Relaxed structures from a DFT study of Sn on Ga's site near the interface of amorphous SiO2 on amorphous InGaZnO4 (model 2)

They can include metastable forms and reference structures, such as a clean host or a free molecule. Learned potentials proposed many of the starting structures, and made any amorphous part.

A periodic cell (Ga39In40O300Si70SnZn40, charge +1), relaxed in HSE06:
490
Lattice="11 11 0 -11 11 0 0 0 26.7144" pbc="T T T"
In -2.674 16.664 0.041
In -2.655 5.687 0.053
In -0.004 9.032 0.07
O -7.474 9.062 0.115
O 3.538 9.062 0.125
O -4.066 12.387 0.133
O 6.94 12.403 0.134
In -0.017 20.036 0.07
Zn -2.004 12.129 0.199
Zn 8.994 12.142 0.191
O -3.78 3.894 0.538
O -3.795 14.882 0.533
Zn -0.307 3.499 0.611
Zn -0.306 14.494 0.611
O -4.274 6.864 0.74
O 6.731 6.868 0.732
O -4.194 9.429 0.91
O 6.81 9.431 0.915
Zn -5.143 11.083 0.945
Zn 5.863 11.087 0.92
O -1.256 10.543 0.984
O 9.725 10.55 0.974
Ga -8.466 10.52 1.074
Ga 2.545 10.53 1.097
Zn 2.683 7.577 1.222
Zn 2.681 18.57 1.221
O -1.22 7.845 1.342
O -1.213 18.867 1.363
Zn 2.311 2.59 1.693
O 3.982 6.271 1.711
O -1.521 13.381 1.741
Zn 2.33 13.585 1.716
O 3.987 17.277 1.725
O -1.51 2.386 1.752
O 1.464 9.179 1.803
O -6.798 11.026 1.8
O 4.226 11.028 1.801
O 1.466 20.175 1.808
O 0.959 4.083 2.02
O 0.968 15.075 2.015
O -1.953 16.326 2.045
O -1.951 5.325 2.068
O -9.405 11.865 2.102
O 1.628 11.865 2.14
Zn -0.271 6.522 2.32
In -2.49 9.224 2.258
In 8.509 9.24 2.271
Zn -0.272 17.512 2.298
Zn -0.478 0.752 2.419
Zn -0.449 11.753 2.413
In -3.099 3.432 2.598
In -5.246 6.663 2.601
In 5.746 6.678 2.583
In -3.11 14.421 2.591
O 1.503 6.837 2.941
O 1.5 17.819 2.933
O -7.526 14.348 2.962
O 3.495 14.352 2.982
In 2.868 5.282 3.201
In 2.876 16.278 3.215
O -4.423 13.026 3.386
O 6.604 13.041 3.412
O -3.526 7.647 3.465
O 7.468 7.655 3.458
Ga -6.474 10.27 3.479
Ga 4.557 10.287 3.485
O -2.099 10.809 3.533
O 8.939 10.83 3.541
Ga 1.63 8.597 3.627
O -4.24 16.091 3.629
Ga 1.615 19.568 3.63
O -4.233 5.079 3.659
O 3.525 8.786 3.731
In 0.097 3.626 3.836
Ga -2.497 5.988 3.81
O -7.494 8.769 3.752
O -4.682 10.186 3.76
O 6.355 10.214 3.778
In 0.096 14.635 3.828
Ga -2.499 16.993 3.784
Zn -6.229 13.411 3.99
Zn 4.799 13.423 4.024
Zn -9.111 11.744 4.117
Zn 1.905 11.818 4.222
O 0.16 12.656 4.219
O 0.207 1.656 4.266
O -1.834 4.043 4.389
O 4.439 6.297 4.424
O -0.919 6.698 4.416
Ga -3.674 11.657 4.409
Ga 7.364 11.678 4.423
O -1.843 15.056 4.355
O 4.451 17.277 4.436
O -0.919 17.692 4.399
O -7.21 11.634 4.501
O 3.843 11.651 4.505
O 0.91 10.02 4.6
O 0.89 20.99 4.605
O 1.553 4.658 5.088
Zn -4.141 8.695 5.121
Zn 6.868 8.699 5.12
Zn -0.926 11.134 5.117
O 1.547 15.653 5.099
Zn 10.102 11.132 5.152
Ga -5.257 16.187 5.306
Ga 5.744 16.152 5.34
Ga -7.301 7.722 5.474
O 1.775 7.806 5.541
Ga 3.708 7.754 5.462
O 1.766 18.776 5.546
O -2.407 12.356 5.617
O -6.429 14.698 5.559
O 4.561 14.677 5.601
O 8.617 12.335 5.66
O -5.988 9.007 5.997
O 5.015 9.05 5.974
In 0.25 6.375 6.114
O -2.736 9.584 6.134
O 8.288 9.558 6.13
In 0.234 17.351 6.106
Ga 2.793 3.696 6.158
O -4.363 6.724 6.158
O 6.617 6.736 6.162
O -4.863 11.909 6.187
Ga 2.771 14.635 6.158
O 6.152 11.973 6.283
O 2.362 12.825 6.329
In -1.977 3.237 6.401
O -3.944 4.225 6.417
In -1.982 14.252 6.356
O -3.94 15.246 6.36
Ga 1.082 9.512 6.45
In -6.749 11.064 6.518
In 4.274 11.113 6.527
O -8.484 12.875 6.521
Ga 1.081 20.482 6.461
O -10.964 11.007 6.918
O -0.027 11 6.892
O -1.447 5.31 7.1
O 3.928 6.753 7.058
Zn -4.859 13.67 7.058
O -1.472 16.322 7.093
O 3.928 17.688 7.054
Ga -3.258 5.795 7.334
O -8.324 9.848 7.284
O 2.672 9.913 7.277
Zn -3.15 11.394 7.265
Zn 7.839 11.37 7.292
Zn 6.16 13.7 7.288
Ga -3.296 16.774 7.34
Ga 0.918 1.505 7.447
O -0.122 3.01 7.403
O -0.137 8.365 7.445
Ga 0.855 12.511 7.404
O -0.149 14.04 7.36
O -0.158 19.342 7.45
Zn -5.46 7.728 7.504
Zn 5.541 7.783 7.5
Ga -1.945 8.857 7.58
Ga -1.987 19.81 7.599
O 2.734 4.237 7.902
O 2.791 15.119 7.922
O -2.971 13.288 8.074
O 8.063 13.268 8.145
O 1.018 6.165 8.188
O 1.036 17.118 8.181
Ga 2.934 6.042 8.396
O -2.773 7.411 8.365
Ga 2.938 16.95 8.382
O -2.828 18.36 8.365
Zn -0.057 4.556 8.58
O -6.592 11.47 8.607
O 4.341 11.67 8.606
Zn -0.092 15.55 8.582
Zn -7.71 13.514 8.685
O -5.78 13.983 8.678
O -2.608 10.131 8.803
O 8.354 10.1 8.801
Zn 3.241 13.482 8.899
O 5.417 14.09 9.019
O -3.817 5.268 9.076
O -5.588 8.626 9.133
O 5.403 8.792 9.059
O 1.504 12.488 9.128
O -3.862 16.204 9.107
Ga 0.61 7.852 9.243
In -7.445 9.624 9.194
In 3.525 9.735 9.177
O -9.321 12.502 9.154
Ga 0.632 18.842 9.225
O 2.537 7.769 9.581
O 2.537 18.74 9.576
Ga -2.394 2.703 9.822
O 4.16 5.79 9.847
Ga -2.309 6.184 9.837
Ga -2.514 13.817 9.751
O 4.14 16.762 9.835
Ga -2.319 17.211 9.84
Ga 5.641 15.67 9.928
Zn 9.8 10.565 10.033
O 0.507 20.619 10.024
O -1.498 4.389 10.14
O 0.412 9.591 10.08
Zn -1.245 10.64 10.128
Sn -5.42 15.352 10.085
O -1.514 15.447 10.107
O -1.049 1.503 10.229
In -3.896 8.973 10.214
O -0.723 18.159 10.244
O -0.696 7.066 10.269
In 6.98 8.986 10.337
O -1.249 12.593 10.33
In -5.825 12.255 10.367
In 5.29 12.402 10.389
Ga 0.662 2.008 10.567
Ga 0.533 13.02 10.569
O 3.686 13.656 10.84
O -4.064 13.753 10.805
O -7.004 13.994 10.808
O 1.061 3.788 10.936
O 0.996 14.788 10.942
O -7.432 10.561 11.124
O 3.428 10.583 11.056
O -4.709 10.742 11.137
O 7.362 13.181 11.118
O -3.163 7.139 11.185
Ga 3.675 7.12 11.169
O -3.161 18.146 11.203
Ga 3.667 18.052 11.166
O 6.063 10.695 11.296
O 8.674 9.758 11.534
O -2.289 9.682 11.602
Ga 2.736 3.955 11.706
In -9.43 10.127 11.716
In 1.523 10.116 11.749
Ga 2.709 14.877 11.691
O 5.915 15.764 11.757
Zn -0.432 4.692 11.92
O 5.28 7.935 11.878
O -5.786 7.858 11.998
Zn -0.461 15.678 11.951
O -5.229 15.867 12.023
O 1.018 1.127 12.131
O 0.834 12.085 12.113
O 2.948 5.725 12.272
In -1.347 7.916 12.269
O 2.689 8.295 12.316
O 2.954 16.655 12.271
In -1.365 18.988 12.251
O 2.612 19.237 12.263
In 7.603 11.426 12.454
In 4.355 9.703 12.744
In -3.532 11.032 12.738
Zn -4.079 14.445 12.747
Zn 6.926 14.411 12.686
In -4.333 6.43 12.784
O -0.281 17.33 12.848
In -4.326 17.534 12.842
O -0.227 6.303 12.877
In -6.748 9.531 12.908
Zn 1.459 7.058 13.227
Zn 1.435 17.973 13.177
O 0.294 9.056 13.327
O 0.269 20.133 13.252
O 2.688 3.42 13.457
O -4.758 12.832 13.465
O 6.204 12.852 13.514
O 2.644 14.372 13.458
O -0.657 3.456 13.626
O -2.905 4.74 13.56
O -0.627 14.441 13.643
O -2.871 15.733 13.573
O -2.871 7.604 13.85
O -8.534 10.433 13.827
O 2.401 10.537 13.805
In 0.978 2.159 13.904
O -2.085 11.623 13.935
O 8.972 11.663 13.867
In 0.987 13.077 13.898
O -2.842 18.649 13.866
O -5.322 10.513 14.09
O 5.594 10.487 14.162
In 3.547 5.121 14.258
In 3.48 16.041 14.284
O -5.711 6.175 14.439
O 5.3 6.309 14.477
Si 1.127 9.856 14.499
Si 1.113 20.844 14.466
Si -1.818 4.091 14.6
Si -1.787 15.074 14.61
Si -5.359 12.033 14.747
Si 5.631 11.986 14.766
O 0.146 11.045 15.043
O -10.804 11.085 14.998
O 2.238 6.521 15.091
O 2.171 17.461 15.075
Si -1.479 10.927 15.229
Si 9.553 10.977 15.169
O -6.82 12.533 15.212
O 4.188 12.529 15.265
Si -2.862 8.07 15.398
O -2.022 9.433 15.438
O 9.048 9.478 15.423
Si -2.81 19.127 15.413
O -2.692 3.025 15.457
O -6.997 8.222 15.537
O -2.658 13.995 15.459
O 1.683 2.493 15.734
Si -5.721 7.22 15.708
O 4.05 8.289 15.713
O 1.664 13.436 15.742
O 1.393 19.859 15.705
O -1.117 4.996 15.772
Si 5.323 7.298 15.791
O -4.439 8.16 15.801
O 1.454 8.913 15.758
O -1.105 15.983 15.784
O 6.631 8.203 15.876
O -4.389 12.143 16.041
O 6.633 12.104 16.044
Si 2.503 18.743 16.023
O 3.936 3.995 16.149
Si 2.544 7.78 16.083
Si -7.794 13.436 16.134
Si 3.184 13.397 16.16
O 3.886 14.974 16.174
O -2.233 7.142 16.529
O 9.229 11.803 16.506
Si -2.999 12.839 16.523
Si 7.998 12.839 16.505
O -2.14 18.184 16.512
O -1.822 11.744 16.566
O -5.955 6.24 16.968
O 5.123 6.245 17.004
Si -1.581 5.795 17.107
Si -1.574 16.807 17.1
Si 4.682 4.758 17.441
Si 4.661 15.743 17.437
O 2.565 18.532 17.602
O 2.525 7.499 17.654
O 3.191 12.946 17.694
O -7.789 12.952 17.658
O 5.963 14.931 17.824
O -5.052 14.903 17.86
O -2.714 16.029 17.938
O -2.671 4.988 17.976
O -3.042 13.397 18.029
O 7.943 13.372 18.023
O -0.417 6.209 18.146
O -0.414 17.17 18.162
O -10.209 11.781 18.394
O 0.776 11.781 18.423
Si -3.587 3.795 18.537
Si -3.584 14.819 18.539
O 3.653 4.827 18.652
O 3.665 15.803 18.674
Si -8.939 12.765 18.776
Si 2.043 12.766 18.809
Si 2.584 7.911 19.215
Si 2.6 18.916 19.176
O -1.098 20.781 19.236
O 1.438 3.174 19.255
O -1.101 9.77 19.253
O 1.425 14.181 19.279
O -7.982 9.45 19.431
O 3 9.447 19.456
Si 10.89 11.055 19.546
Si -0.12 11.046 19.57
Si -0.129 6.547 19.714
Si -0.118 17.549 19.715
O 1.149 7.519 19.815
O 1.162 18.523 19.763
O -8.063 12.067 19.947
O 3.67 7.04 20.011
O 2.916 12.071 19.984
O 3.675 18.039 19.977
O -3.666 3.822 20.138
Si 3.806 5.45 20.15
O -3.631 14.848 20.142
Si 3.812 16.452 20.159
O -1.042 1.139 20.327
O -1.058 12.128 20.347
O -1.297 7.424 20.431
O -1.276 18.44 20.427
O 0.13 5.13 20.472
Si -8.409 10.594 20.505
Si 2.578 10.593 20.531
O 0.143 16.15 20.505
Si 1.272 3.987 20.645
Si -1.688 8.988 20.595
O -10.005 10.509 20.608
O 0.982 10.507 20.638
Si -1.678 20.001 20.582
Si 1.275 14.997 20.668
O -5.738 16.225 20.727
O 5.264 16.25 20.751
O -3.278 9.05 20.948
O 7.732 9.057 20.942
O 2.656 4.748 21.024
O 2.662 15.757 21.04
Si -4.505 15.439 21.372
Si 6.489 15.433 21.377
O 1.001 2.873 21.779
O -1.162 9.976 21.826
O 9.851 9.992 21.809
Si -1.589 11.586 21.786
Si 9.418 11.598 21.766
O 0.999 13.879 21.799
O -3.208 11.532 21.891
O 7.8 11.54 21.871
O -7.777 10.457 21.953
O 3.222 10.45 21.973
O -3.634 5.454 22.229
Si -3.729 10.004 22.212
Si 7.279 10.014 22.203
O -3.649 16.476 22.225
O -5.319 9.871 22.297
O 5.689 9.882 22.297
O -5.125 14.244 22.255
O 5.859 14.244 22.259
O -0.953 1.531 22.916
O -0.95 12.516 22.932
Si -6.573 10.592 22.994
Si 4.434 10.593 23.004
Si 0.467 2.274 23.17
Si 0.465 13.269 23.184
O -1.375 4.984 23.401
O -2.187 7.389 23.364
O -6.125 12.093 23.361
O 4.878 12.094 23.375
O -1.39 15.983 23.403
O -2.185 18.394 23.363
Si -2.738 5.866 23.503
Si -2.746 16.876 23.499
Si -5.698 13.617 23.605
Si 5.297 13.62 23.614
O -3.137 9.718 23.702
O 7.878 9.73 23.691
O -9.623 12.221 24.017
O 1.385 12.224 24.029
O 0.474 3.483 24.223
O -7.054 14.348 24.168
O 3.942 14.35 24.178
O 0.458 14.479 24.235
O 0.938 6.005 24.291
O -7.072 9.892 24.347
O 0.926 17.001 24.292
Si -2.124 8.644 24.384
O 3.938 9.894 24.358
Si -2.116 19.653 24.378
Si -0.223 4.894 24.5
Si -0.237 15.892 24.502
O 3.223 7.347 24.797
O -4.556 13.792 24.751
O 6.443 13.805 24.755
O 3.208 18.348 24.789
O -0.681 20.147 24.845
O -3.466 5.61 24.89
O -0.691 9.143 24.853
O -3.484 16.62 24.881
Si 2.064 6.376 25.389
Si -6.991 8.645 25.354
Si 4.019 8.647 25.364
Si 2.053 17.376 25.388
O -5.418 8.282 25.466
O 5.595 8.292 25.465
Si 1.19 1.273 25.64
Si 3.452 3.517 25.694
Si 1.202 12.274 25.653
Si 3.454 14.524 25.704
O -2.835 8.152 25.786
O -2.824 19.165 25.783
O 2.772 4.963 25.899
O 2.767 15.969 25.903
O -0.787 4.903 26.041
O -0.799 15.9 26.042
O -0.23 1.83 26.176
O 2.354 2.378 26.238
O -9.473 10.818 26.244
O -0.221 12.821 26.187
O 2.362 13.382 26.25
O 1.544 10.82 26.259
Si -4.668 13.847 26.368
Si 6.339 13.867 26.372
Si -4.251 8.207 26.546
Si 6.762 8.214 26.544
O 1.32 7.146 26.596
O 1.312 18.146 26.597
O -6.266 14.144 26.655
O 4.741 14.165 26.663
